Simulation summary

crystal, space group, case, theory, remark, "initial-state C 1s core-level binding-energy shift relative to the perfect crystal, averaged over 3 atoms 2.3 Å from the defect center [eV]", "initial-state Si 2p core-level binding-energy shift relative to the perfect crystal, averaged over 3 atoms 2.9 Å from the defect center [eV]", "initial-state C 1s core-level binding-energy shift relative to the perfect crystal, averaged over 4 atoms 3.4 Å from the defect center [eV]", "ΔE_B(C 1s) w.r.t. perfect bulk (initial-state approx., 1 atom, 3.5 Å from defect center) [eV]", "initial-state Si 2p core-level binding-energy shift relative to the perfect crystal, averaged over 3 atoms 3.6 Å from the defect center [eV]", "initial-state C 1s core-level binding-energy shift relative to the perfect crystal, averaged over 3 atoms 4.3 Å from the defect center [eV]"
4H-SiC, P63mc, "S on C's site next to Ti on Si's site, 4H polytype, charge +2, on the C site with 4 Si at 1.89 Å and the Si site with 4 C at 1.88 to 1.89 Å", DFT (r2SCAN), such values missed their lab check, 0.46, 1.26, 0.83, 1.78, 0.83, 0.87